DFT results

m-hafnium dioxide, pair made of an O monovacancy and Mg replacing Hf (V_O–Mg_Hf), O site, CN = 3 (Hf), d_avg = 2.08 Å, M = 1 μB (q = +1), 0 μB (q = 0) | HISS (remark: one charge is never the lowest (negative U); such barriers missed their lab check, and real ones can be far lower) | ΔEb for electron capture, q = +1 (classical, from potential energy curves along the configuration coordinate): 2.27 eV | Marcus activation energy for electron capture by the defect in charge state +1: 2.17 eV
gallium(III) nitride, pair made of interstitial H and interstitial F (Hᵢ–Fᵢ), total magnetic moment 1 μB for q = +1 and 0 μB for q = 0, metastable configuration at q = 0 | DD-r2SCAN (remark: the same atoms are lower as another defect; such barriers missed their lab check, and real ones can be far lower) | ΔEb for electron capture, q = +1 (classical, from potential energy curves along the configuration coordinate): 0.61 eV